Relaxed structures from a DFT study of a C dangling bond (backed by three C) near the interface of SiO2 on diamond(111)

They can include metastable forms and reference structures, such as a clean host or a free molecule. Learned potentials proposed many of the starting structures, and made any amorphous part.

A reaction's end (C200H5O66Si24, net moment 1 μB), relaxed in HSE06:
295
Lattice="10.0686 0 0 1.2586 10.8996 0 0.5318 0.5294 20.6019" pbc="T T T"
C 0.14 0.128 0.712
C 2.667 0.125 0.726
C 5.175 0.11 0.679
C 7.69 0.123 0.706
C 1.393 2.316 0.73
C 3.913 2.312 0.696
C 6.43 2.304 0.701
C 8.964 2.308 0.748
C 2.641 4.502 0.745
C 5.167 4.498 0.712
C 7.697 4.478 0.712
C 1.377 6.658 0.702
C 3.899 6.686 0.744
C 6.422 6.677 0.724
C 7.679 8.835 0.723
C 10.2 8.837 0.694
C 2.663 8.854 0.701
C 10.203 4.484 0.774
C 8.933 6.642 0.754
C 5.169 8.845 0.861
C 2.658 1.581 1.23
C 5.17 1.574 1.188
C 7.691 1.575 1.232
C 10.211 1.579 1.238
C 3.912 3.766 1.229
C 6.426 3.761 1.218
C 2.641 5.95 1.232
C 7.676 5.931 1.232
C 1.396 8.119 1.204
C 3.911 8.13 1.243
C 6.422 8.121 1.241
C 8.939 8.112 1.235
C 2.657 10.301 1.246
C 5.177 10.294 1.225
C 7.688 10.295 1.236
C 10.206 10.294 1.206
C 1.387 3.766 1.267
C 8.953 3.761 1.264
C 5.164 5.947 1.255
C 10.2 5.928 1.263
C 2.656 1.582 2.771
C 5.17 1.578 2.75
C 7.686 1.576 2.768
C 10.209 1.578 2.774
C 1.395 3.758 2.791
C 3.912 3.761 2.769
C 6.426 3.759 2.765
C 8.942 3.758 2.787
C 2.644 5.945 2.774
C 5.167 5.941 2.782
C 7.68 5.933 2.774
C 10.205 5.941 2.787
C 1.394 8.119 2.759
C 3.903 8.123 2.787
C 6.433 8.117 2.786
C 8.946 8.118 2.772
C 2.655 10.3 2.776
C 5.176 10.308 2.779
C 7.687 10.299 2.77
C 10.205 10.294 2.757
C 8.946 0.849 3.276
C 1.397 0.854 3.286
C 3.914 0.858 3.281
C 6.427 0.853 3.276
C 2.655 3.034 3.29
C 5.169 3.031 3.275
C 7.683 3.03 3.285
C 10.204 3.031 3.295
C 1.393 5.214 3.297
C 3.907 5.214 3.284
C 6.424 5.21 3.287
C 8.942 5.212 3.292
C 2.647 7.395 3.287
C 5.167 7.394 3.291
C 7.688 7.389 3.287
C 10.205 7.394 3.285
C 1.393 9.571 3.276
C 3.913 9.577 3.289
C 6.43 9.574 3.287
C 8.947 9.572 3.279
C 8.944 0.85 4.815
C 1.395 0.854 4.82
C 3.913 0.857 4.822
C 6.427 0.853 4.816
C 2.655 3.033 4.827
C 5.168 3.03 4.819
C 7.683 3.03 4.82
C 10.203 3.03 4.826
C 1.395 5.214 4.828
C 3.908 5.212 4.821
C 6.426 5.211 4.821
C 8.943 5.213 4.822
C 2.65 7.393 4.822
C 5.169 7.393 4.824
C 7.688 7.391 4.822
C 10.206 7.395 4.822
C 1.393 9.572 4.814
C 3.912 9.576 4.823
C 6.43 9.575 4.821
C 8.947 9.573 4.818
C 1.394 2.305 5.336
C 3.91 2.308 5.339
C 6.426 2.304 5.332
C 8.942 2.301 5.331
C 2.653 4.487 5.339
C 5.166 4.484 5.331
C 7.684 4.485 5.33
C 10.204 4.486 5.333
C 1.395 6.668 5.337
C 3.909 6.664 5.333
C 6.427 6.666 5.332
C 8.946 6.666 5.332
C 2.65 8.847 5.33
C 5.171 8.848 5.331
C 7.689 8.848 5.33
C 10.207 8.846 5.332
C 3.912 11.03 5.333
C 6.429 11.029 5.332
C 8.944 11.025 5.33
C 11.461 11.025 5.327
C 1.393 2.305 6.871
C 3.908 2.308 6.881
C 6.425 2.303 6.871
C 8.941 2.301 6.866
C 2.653 4.488 6.877
C 5.167 4.485 6.869
C 7.685 4.486 6.86
C 10.204 4.486 6.863
C 1.397 6.667 6.873
C 3.911 6.664 6.869
C 6.43 6.668 6.866
C 8.947 6.665 6.864
C 2.652 8.847 6.863
C 5.173 8.848 6.863
C 7.69 8.849 6.864
C 10.208 8.845 6.869
C 3.91 11.029 6.869
C 6.428 11.028 6.868
C 8.943 11.025 6.87
C 11.461 11.025 6.862
C 2.647 1.581 7.393
C 5.166 1.579 7.388
C 7.681 1.575 7.388
C 10.202 1.576 7.379
C 1.393 3.761 7.377
C 3.908 3.762 7.396
C 6.426 3.759 7.372
C 8.943 3.756 7.365
C 2.652 5.942 7.394
C 5.173 5.936 7.379
C 7.684 5.94 7.374
C 10.208 5.94 7.377
C 1.4 8.117 7.389
C 3.91 8.119 7.367
C 6.437 8.126 7.376
C 8.948 8.118 7.371
C 2.649 10.302 7.373
C 5.172 10.302 7.374
C 7.684 10.301 7.384
C 10.204 10.297 7.378
C 2.642 1.58 8.942
C 5.161 1.58 8.928
C 7.681 1.577 8.937
C 10.198 1.578 8.917
C 1.389 3.761 8.906
C 3.907 3.763 8.948
C 6.429 3.76 8.9
C 8.943 3.765 8.888
C 2.651 5.943 8.945
C 5.18 5.941 8.916
C 7.694 5.935 8.91
C 10.201 5.935 8.909
C 1.403 8.114 8.941
C 3.916 8.13 8.888
C 6.441 8.126 8.914
C 8.95 8.115 8.898
C 2.657 10.294 8.904
C 5.161 10.297 8.902
C 7.684 10.3 8.929
C 10.203 10.295 8.914
C 1.387 0.844 9.445
C 3.891 0.849 9.431
C 8.937 0.85 9.435
C 5.165 3.033 9.436
C 7.698 3.035 9.413
C 10.187 3.034 9.406
C 1.382 5.215 9.443
C 6.442 5.214 9.434
C 8.946 5.209 9.391
C 5.187 7.413 9.384
C 7.694 7.383 9.429
C 10.21 7.38 9.43
C 1.402 9.564 9.431
C 3.912 9.572 9.388
C 6.418 9.577 9.444
C 8.945 9.571 9.421
C 6.419 0.854 9.459
C 2.642 3.036 9.459
C 3.916 5.22 9.45
C 2.672 7.403 9.455
H 8.945 5.199 10.475
H 3.911 9.566 10.472
O 3.831 0.825 10.828
O 8.919 0.844 10.832
O 5.164 3.029 10.841
O 7.749 3.055 10.807
O 10.133 3.053 10.798
O 7.716 7.338 10.838
O 10.212 7.333 10.833
O 5.234 7.477 10.756
O 1.438 9.537 10.836
O 8.948 9.572 10.823
O 1.394 0.807 10.863
O 6.399 0.854 10.877
O 2.623 3.044 10.87
O 1.327 5.223 10.857
O 3.938 5.24 10.866
O 6.491 5.207 10.856
O 2.727 7.457 10.878
O 6.371 9.578 10.864
Si 1.319 3.745 11.505
Si 6.466 3.713 11.482
Si 4.039 6.729 11.482
Si 8.97 8.11 11.483
Si 11.419 10.996 11.509
Si 6.357 11.05 11.536
O 4.476 6.819 13.008
O 6.553 3.57 13.063
O 1.066 3.678 13.075
O 9.031 8.255 13.066
O 11.312 10.919 13.096
O 6.195 11.095 13.138
O 7.182 6.799 14.08
Si 5.562 6.56 14.18
Si 5.851 3.609 14.517
Si 8.491 7.714 14.48
O 4.769 2.405 14.643
Si 0.813 3.337 14.628
O 5.18 5.061 14.648
Si 4.864 0.773 14.667
Si 11.458 11.158 14.684
O 0.712 1.751 14.887
O 9.498 3.931 15.224
O 9.751 6.949 15.185
O 2.096 4.005 15.341
O 5.148 7.605 15.306
O 2.494 10.155 15.288
O 6.287 0.528 15.354
O 8.187 8.942 15.501
O 4.959 10.945 15.544
O 10.07 10.873 15.464
O 6.975 3.595 15.665
Si 8.611 10.433 16.011
Si 8.333 4.125 16.333
Si 3.708 10.254 16.342
O 3.209 6.221 16.473
Si 2.358 4.87 16.671
Si 9.848 6.465 16.738
Si 4.384 7.305 16.678
O 8.415 5.677 16.868
O 3.861 8.785 17.016
O 10.963 5.363 17.148
O 8.481 10.611 17.62
O 8.45 3.27 17.693
O 3.079 3.839 17.692
O 5.473 6.674 17.699
O 10.262 7.743 17.672
O 3.285 11.116 17.652
H 6.184 9.449 17.897
H 5.911 9.635 18.562
Si 10.628 7.856 19.247
Si 8.265 10.768 19.208
Si 3.215 10.888 19.241
Si 8.287 3.498 19.264
Si 3.173 3.619 19.271
Si 5.658 6.549 19.277
O 3.246 0.649 19.93
O 5.698 0.58 19.863
O 8.233 0.649 19.903
O 0.674 0.669 19.916
O 6.97 2.826 19.898
O 1.898 2.888 19.923
O 4.445 2.859 19.888
O 8.279 4.992 19.896
O 5.691 5.056 19.896
O 1.864 7.138 19.882
O 6.937 7.262 19.921
O 8.189 9.328 19.924
O 10.716 9.344 19.871
O 3.245 9.399 19.887
O 9.56 2.849 19.964
O 3.125 5.07 19.953
O 9.433 7.1 19.974
O 4.413 7.281 19.958
H 10.736 5.01 20.292

A reaction's end (C200H5O66Si24, net moment 1 μB), relaxed in HSE06:
295
Lattice="10.0686 0 0 1.2586 10.8996 0 0.5318 0.5294 20.6019" pbc="T T T"
C 0.138 0.128 0.714
C 2.666 0.126 0.731
C 5.171 0.11 0.683
C 7.689 0.122 0.707
C 1.391 2.316 0.73
C 3.911 2.311 0.697
C 6.429 2.303 0.702
C 8.963 2.307 0.749
C 2.639 4.502 0.746
C 5.166 4.496 0.715
C 7.696 4.477 0.713
C 1.376 6.657 0.702
C 3.897 6.686 0.747
C 6.422 6.676 0.728
C 7.677 8.833 0.726
C 10.198 8.836 0.694
C 2.661 8.853 0.705
C 10.202 4.483 0.774
C 8.931 6.642 0.754
C 5.167 8.844 0.758
C 2.656 1.581 1.231
C 5.169 1.575 1.189
C 7.689 1.575 1.233
C 10.21 1.579 1.239
C 3.911 3.766 1.23
C 6.425 3.76 1.219
C 2.64 5.949 1.232
C 7.676 5.93 1.233
C 1.394 8.118 1.204
C 3.91 8.13 1.25
C 6.42 8.121 1.249
C 8.938 8.111 1.234
C 2.655 10.301 1.248
C 5.175 10.294 1.235
C 7.686 10.294 1.236
C 10.204 10.294 1.207
C 1.385 3.765 1.267
C 8.951 3.761 1.264
C 5.163 5.946 1.256
C 10.198 5.928 1.263
C 2.655 1.582 2.772
C 5.168 1.577 2.751
C 7.685 1.576 2.768
C 10.208 1.578 2.775
C 1.394 3.758 2.791
C 3.911 3.76 2.77
C 6.425 3.758 2.766
C 8.941 3.758 2.788
C 2.643 5.945 2.774
C 5.165 5.94 2.783
C 7.679 5.933 2.774
C 10.203 5.941 2.787
C 1.393 8.119 2.759
C 3.904 8.124 2.78
C 6.428 8.118 2.78
C 8.944 8.118 2.772
C 2.653 10.3 2.777
C 5.174 10.305 2.773
C 7.685 10.298 2.771
C 10.203 10.294 2.758
C 8.945 0.848 3.277
C 1.395 0.854 3.286
C 3.913 0.856 3.28
C 6.426 0.852 3.277
C 2.654 3.033 3.291
C 5.168 3.03 3.275
C 7.682 3.03 3.285
C 10.202 3.03 3.295
C 1.392 5.214 3.297
C 3.905 5.214 3.285
C 6.423 5.21 3.287
C 8.941 5.212 3.293
C 2.648 7.395 3.285
C 5.166 7.395 3.29
C 7.684 7.39 3.286
C 10.204 7.394 3.285
C 1.392 9.571 3.276
C 3.912 9.576 3.288
C 6.428 9.574 3.287
C 8.945 9.571 3.28
C 8.943 0.849 4.815
C 1.394 0.853 4.821
C 3.912 0.856 4.821
C 6.425 0.853 4.816
C 2.653 3.033 4.827
C 5.167 3.03 4.819
C 7.681 3.029 4.821
C 10.202 3.03 4.826
C 1.394 5.214 4.828
C 3.907 5.212 4.821
C 6.424 5.21 4.821
C 8.942 5.213 4.823
C 2.649 7.394 4.821
C 5.167 7.393 4.822
C 7.687 7.391 4.82
C 10.205 7.394 4.821
C 1.392 9.572 4.815
C 3.911 9.575 4.822
C 6.429 9.574 4.82
C 8.946 9.572 4.818
C 1.393 2.305 5.336
C 3.909 2.307 5.339
C 6.425 2.303 5.333
C 8.941 2.301 5.332
C 2.652 4.487 5.339
C 5.165 4.484 5.331
C 7.682 4.485 5.33
C 10.203 4.486 5.333
C 1.395 6.668 5.337
C 3.908 6.664 5.333
C 6.426 6.666 5.331
C 8.945 6.666 5.331
C 2.65 8.847 5.329
C 5.17 8.847 5.331
C 7.688 8.848 5.329
C 10.205 8.846 5.332
C 3.911 11.029 5.333
C 6.428 11.028 5.331
C 8.943 11.025 5.33
C 11.46 11.025 5.327
C 1.392 2.305 6.872
C 3.907 2.307 6.881
C 6.424 2.303 6.871
C 8.94 2.301 6.867
C 2.652 4.488 6.877
C 5.166 4.484 6.869
C 7.684 4.485 6.86
C 10.203 4.486 6.863
C 1.396 6.667 6.873
C 3.91 6.664 6.869
C 6.429 6.667 6.866
C 8.946 6.665 6.864
C 2.651 8.847 6.863
C 5.172 8.848 6.863
C 7.689 8.848 6.864
C 10.207 8.845 6.869
C 3.909 11.028 6.869
C 6.427 11.028 6.868
C 8.942 11.024 6.87
C 11.46 11.024 6.863
C 2.646 1.581 7.393
C 5.165 1.579 7.388
C 7.681 1.574 7.389
C 10.201 1.576 7.38
C 1.393 3.76 7.377
C 3.907 3.762 7.396
C 6.425 3.759 7.372
C 8.942 3.756 7.366
C 2.651 5.941 7.394
C 5.172 5.936 7.378
C 7.683 5.94 7.374
C 10.207 5.94 7.377
C 1.399 8.117 7.389
C 3.909 8.119 7.367
C 6.436 8.126 7.376
C 8.947 8.118 7.371
C 2.648 10.301 7.374
C 5.171 10.301 7.374
C 7.683 10.301 7.384
C 10.204 10.297 7.379
C 2.641 1.58 8.942
C 5.16 1.58 8.929
C 7.681 1.576 8.938
C 10.197 1.577 8.918
C 1.389 3.761 8.906
C 3.906 3.763 8.948
C 6.428 3.76 8.901
C 8.942 3.764 8.888
C 2.651 5.942 8.945
C 5.179 5.941 8.915
C 7.693 5.935 8.909
C 10.2 5.934 8.91
C 1.402 8.114 8.942
C 3.915 8.13 8.888
C 6.44 8.126 8.914
C 8.949 8.115 8.898
C 2.656 10.294 8.905
C 5.16 10.297 8.902
C 7.683 10.3 8.93
C 10.202 10.295 8.915
C 1.387 0.843 9.446
C 3.891 0.848 9.432
C 8.937 0.85 9.437
C 5.164 3.033 9.437
C 7.698 3.035 9.414
C 10.186 3.034 9.407
C 1.381 5.215 9.443
C 6.441 5.214 9.434
C 8.945 5.209 9.391
C 5.186 7.412 9.383
C 7.693 7.382 9.429
C 10.209 7.379 9.43
C 1.401 9.564 9.432
C 3.911 9.572 9.389
C 6.417 9.576 9.444
C 8.944 9.571 9.421
C 6.418 0.853 9.459
C 2.641 3.035 9.459
C 3.915 5.219 9.45
C 2.671 7.403 9.455
H 8.944 5.2 10.475
H 3.91 9.566 10.472
O 3.83 0.825 10.829
O 8.92 0.843 10.836
O 5.164 3.029 10.842
O 7.749 3.056 10.808
O 10.133 3.053 10.8
O 7.715 7.338 10.838
O 10.211 7.333 10.833
O 5.233 7.477 10.756
O 1.437 9.537 10.838
O 8.947 9.572 10.824
O 1.394 0.807 10.864
O 6.399 0.854 10.877
O 2.623 3.043 10.871
O 1.326 5.222 10.858
O 3.937 5.239 10.865
O 6.49 5.208 10.855
O 2.726 7.456 10.878
O 6.37 9.578 10.864
Si 1.32 3.743 11.507
Si 6.466 3.715 11.482
Si 4.038 6.728 11.48
Si 8.97 8.11 11.482
Si 11.421 10.995 11.513
Si 6.357 11.05 11.536
O 4.474 6.817 13.008
O 6.555 3.578 13.062
O 1.071 3.672 13.078
O 9.032 8.255 13.065
O 11.321 10.919 13.103
O 6.197 11.097 13.139
O 7.182 6.801 14.081
Si 5.562 6.563 14.179
Si 5.856 3.615 14.518
Si 8.492 7.715 14.479
O 4.776 2.41 14.644
Si 0.823 3.336 14.633
Si 4.877 0.779 14.665
O 5.181 5.065 14.654
Si 11.471 11.154 14.693
O 0.726 1.749 14.896
O 9.507 3.927 15.229
O 9.751 6.95 15.185
O 6.305 0.535 15.342
O 2.104 4.017 15.342
O 5.144 7.61 15.302
O 2.511 10.152 15.296
O 8.189 8.945 15.498
O 10.084 10.865 15.476
O 4.975 10.959 15.552
O 6.981 3.599 15.664
Si 8.616 10.433 16.01
Si 8.339 4.125 16.335
Si 3.727 10.265 16.35
O 3.213 6.239 16.489
Si 2.365 4.881 16.673
Si 9.85 6.468 16.738
Si 4.4 7.314 16.684
O 8.419 5.676 16.87
O 3.918 8.806 17.042
O 10.968 5.37 17.148
O 8.466 10.609 17.62
O 8.45 3.269 17.694
O 3.083 3.846 17.692
O 5.489 6.674 17.7
O 10.261 7.747 17.672
O 3.287 11.126 17.655
H 6.056 9.589 18.192
Si 10.627 7.856 19.247
Si 8.264 10.77 19.209
Si 3.212 10.891 19.244
Si 8.286 3.497 19.265
Si 3.172 3.62 19.271
Si 5.66 6.539 19.279
O 3.244 0.649 19.934
O 5.696 0.58 19.862
O 8.232 0.649 19.903
O 0.671 0.67 19.917
O 6.969 2.825 19.898
O 1.897 2.888 19.922
O 4.443 2.858 19.888
O 5.69 5.05 19.897
O 8.277 4.992 19.897
O 1.863 7.138 19.881
O 6.936 7.259 19.923
O 8.182 9.329 19.923
O 10.712 9.345 19.871
O 3.242 9.4 19.888
O 9.56 2.849 19.965
O 3.124 5.07 19.954
O 9.431 7.1 19.974
O 4.415 7.277 19.957
H 10.734 5.009 20.292
H 5.698 9.37 20.275

A reaction's end (C200H3O66Si24, net moment 1 μB), relaxed in HSE06:
293
Lattice="10.0686 0 0 1.2586 10.8996 0 0.5318 0.5294 20.6019" pbc="T T T"
C 0.137 0.128 0.709
C 2.664 0.125 0.725
C 5.169 0.108 0.675
C 7.686 0.122 0.701
C 1.39 2.316 0.726
C 3.91 2.312 0.694
C 6.427 2.303 0.698
C 8.961 2.307 0.745
C 2.638 4.502 0.744
C 5.164 4.497 0.71
C 7.694 4.477 0.71
C 1.374 6.658 0.699
C 3.897 6.686 0.74
C 6.419 6.676 0.724
C 7.674 8.834 0.719
C 10.196 8.836 0.691
C 2.66 8.854 0.698
C 10.2 4.483 0.771
C 8.93 6.642 0.752
C 5.165 8.844 0.859
C 2.655 1.581 1.228
C 5.167 1.573 1.185
C 7.687 1.574 1.228
C 10.208 1.579 1.236
C 3.909 3.766 1.227
C 6.423 3.76 1.216
C 7.674 5.931 1.23
C 2.639 5.95 1.229
C 1.393 8.119 1.201
C 3.908 8.13 1.24
C 6.419 8.121 1.24
C 8.935 8.111 1.231
C 2.654 10.3 1.244
C 5.173 10.293 1.224
C 7.683 10.294 1.231
C 10.202 10.294 1.202
C 1.384 3.766 1.265
C 8.95 3.761 1.261
C 5.162 5.947 1.253
C 10.197 5.928 1.26
C 5.167 1.577 2.748
C 2.653 1.582 2.769
C 7.683 1.575 2.765
C 10.206 1.578 2.772
C 1.393 3.758 2.788
C 3.909 3.76 2.768
C 6.423 3.758 2.763
C 8.939 3.758 2.785
C 2.642 5.945 2.772
C 5.164 5.94 2.78
C 7.678 5.932 2.772
C 10.202 5.941 2.785
C 1.391 8.119 2.757
C 3.9 8.123 2.785
C 6.43 8.116 2.785
C 8.942 8.118 2.769
C 2.652 10.3 2.774
C 5.172 10.307 2.777
C 7.684 10.299 2.767
C 10.201 10.294 2.754
C 8.943 0.848 3.274
C 1.394 0.854 3.284
C 3.911 0.858 3.28
C 6.424 0.852 3.273
C 2.652 3.033 3.288
C 5.166 3.03 3.273
C 7.681 3.03 3.282
C 10.201 3.03 3.293
C 1.391 5.214 3.295
C 3.904 5.214 3.282
C 6.421 5.21 3.285
C 8.94 5.211 3.29
C 2.644 7.394 3.285
C 5.164 7.394 3.289
C 7.685 7.389 3.285
C 10.202 7.394 3.282
C 1.39 9.571 3.273
C 3.909 9.576 3.287
C 6.427 9.574 3.285
C 8.944 9.571 3.276
C 8.942 0.849 4.813
C 1.393 0.854 4.819
C 3.91 0.857 4.82
C 6.424 0.853 4.814
C 2.652 3.033 4.825
C 5.166 3.03 4.816
C 7.68 3.029 4.818
C 10.2 3.03 4.824
C 1.393 5.214 4.826
C 3.906 5.212 4.819
C 6.423 5.21 4.819
C 8.941 5.212 4.821
C 2.647 7.393 4.82
C 5.166 7.393 4.822
C 7.686 7.391 4.82
C 10.203 7.394 4.819
C 1.39 9.572 4.812
C 3.909 9.576 4.821
C 6.428 9.575 4.819
C 8.945 9.573 4.816
C 1.392 2.305 5.334
C 3.908 2.307 5.337
C 6.423 2.303 5.33
C 8.939 2.301 5.329
C 2.651 4.487 5.337
C 5.163 4.484 5.329
C 7.681 4.484 5.328
C 10.201 4.486 5.331
C 1.393 6.667 5.335
C 3.906 6.664 5.331
C 6.425 6.666 5.33
C 8.944 6.665 5.33
C 2.648 8.847 5.328
C 5.169 8.847 5.329
C 7.686 8.848 5.327
C 10.204 8.846 5.33
C 3.909 11.03 5.331
C 6.427 11.028 5.33
C 8.941 11.025 5.328
C 11.459 11.025 5.325
C 1.39 2.305 6.87
C 3.906 2.308 6.879
C 6.423 2.303 6.869
C 8.939 2.301 6.865
C 2.651 4.488 6.875
C 5.164 4.484 6.867
C 7.683 4.485 6.858
C 10.201 4.486 6.861
C 1.394 6.667 6.872
C 3.908 6.664 6.867
C 6.428 6.667 6.864
C 8.945 6.665 6.862
C 2.649 8.847 6.862
C 5.17 8.848 6.861
C 7.688 8.849 6.862
C 10.206 8.845 6.868
C 3.908 11.029 6.867
C 6.426 11.028 6.866
C 8.941 11.024 6.869
C 11.459 11.025 6.861
C 2.644 1.581 7.391
C 5.164 1.579 7.386
C 7.68 1.574 7.387
C 10.199 1.576 7.378
C 1.391 3.76 7.375
C 3.905 3.762 7.394
C 6.424 3.759 7.37
C 8.941 3.756 7.364
C 2.65 5.941 7.392
C 5.17 5.936 7.377
C 7.682 5.94 7.372
C 10.206 5.939 7.375
C 1.397 8.117 7.388
C 3.907 8.119 7.365
C 6.434 8.126 7.374
C 8.946 8.118 7.369
C 2.647 10.301 7.372
C 5.17 10.301 7.372
C 7.682 10.301 7.382
C 10.202 10.297 7.377
C 2.64 1.58 8.941
C 5.159 1.58 8.927
C 7.68 1.576 8.936
C 10.196 1.577 8.918
C 1.387 3.761 8.905
C 3.905 3.763 8.946
C 6.427 3.76 8.898
C 8.941 3.764 8.887
C 2.649 5.942 8.944
C 5.177 5.941 8.913
C 7.692 5.935 8.907
C 10.199 5.934 8.908
C 1.401 8.114 8.94
C 3.913 8.13 8.887
C 6.438 8.126 8.912
C 8.947 8.115 8.896
C 2.654 10.294 8.904
C 5.159 10.297 8.901
C 7.681 10.3 8.928
C 10.201 10.295 8.914
C 1.385 0.843 9.445
C 3.89 0.848 9.43
C 8.936 0.85 9.437
C 5.163 3.033 9.435
C 7.697 3.035 9.412
C 10.185 3.034 9.406
C 1.38 5.215 9.442
C 3.914 5.219 9.448
C 6.44 5.215 9.431
C 8.944 5.209 9.389
C 5.185 7.412 9.382
C 7.692 7.382 9.427
C 10.208 7.379 9.428
C 1.4 9.564 9.431
C 3.91 9.572 9.387
C 6.416 9.576 9.442
C 8.943 9.571 9.419
C 6.417 0.853 9.457
C 2.64 3.035 9.457
C 2.67 7.403 9.454
H 8.942 5.2 10.473
H 3.91 9.566 10.47
O 3.83 0.825 10.826
O 8.919 0.843 10.836
O 5.163 3.029 10.84
O 7.747 3.056 10.806
O 10.132 3.053 10.798
O 7.714 7.338 10.836
O 10.21 7.332 10.831
O 5.232 7.477 10.754
O 1.436 9.538 10.838
O 8.945 9.572 10.822
O 1.393 0.807 10.864
O 6.398 0.854 10.875
O 2.622 3.043 10.868
O 1.325 5.221 10.857
O 3.936 5.239 10.863
O 6.489 5.209 10.852
O 2.724 7.456 10.877
O 6.369 9.578 10.862
Si 1.32 3.742 11.506
Si 6.465 3.717 11.479
Si 4.037 6.728 11.479
Si 8.969 8.11 11.48
Si 11.421 10.995 11.515
Si 6.356 11.051 11.534
O 4.473 6.814 13.005
O 6.555 3.586 13.06
O 1.075 3.667 13.077
O 9.031 8.254 13.062
O 11.325 10.92 13.107
O 6.195 11.099 13.135
O 7.181 6.801 14.078
Si 5.56 6.564 14.178
Si 5.859 3.619 14.517
Si 8.49 7.715 14.475
O 4.782 2.413 14.641
Si 0.831 3.336 14.635
Si 4.888 0.784 14.661
O 5.18 5.067 14.658
Si 11.482 11.15 14.699
O 0.733 1.748 14.901
O 9.514 3.926 15.23
O 9.751 6.952 15.182
O 6.326 0.542 15.321
O 2.11 4.027 15.339
O 5.142 7.615 15.296
O 2.53 10.151 15.297
O 8.187 8.946 15.492
O 10.098 10.854 15.491
O 4.993 10.968 15.559
O 6.987 3.602 15.659
Si 8.618 10.432 16.007
Si 8.344 4.126 16.333
Si 3.745 10.273 16.353
O 3.218 6.257 16.497
Si 2.372 4.894 16.671
Si 9.851 6.471 16.735
Si 4.414 7.325 16.687
O 8.424 5.676 16.868
O 10.973 5.377 17.145
O 3.966 8.825 17.057
O 8.431 10.601 17.614
O 8.45 3.268 17.692
O 3.087 3.855 17.689
O 5.503 6.676 17.695
O 10.26 7.751 17.67
O 3.288 11.133 17.653
Si 10.625 7.857 19.245
Si 8.253 10.766 19.205
Si 3.216 10.89 19.24
Si 8.284 3.497 19.262
Si 3.172 3.623 19.268
Si 5.662 6.548 19.277
O 5.687 0.576 19.857
O 8.225 0.647 19.895
O 0.671 0.669 19.913
O 3.243 0.652 19.931
O 6.966 2.825 19.895
O 1.896 2.89 19.918
O 4.442 2.861 19.885
O 8.276 4.991 19.894
O 5.689 5.055 19.894
O 1.861 7.139 19.879
O 6.938 7.262 19.922
O 8.179 9.326 19.918
O 10.711 9.345 19.869
O 3.241 9.4 19.884
O 9.558 2.848 19.962
O 3.123 5.072 19.952
O 9.431 7.099 19.971
O 4.414 7.279 19.952
H 10.733 5.01 20.29
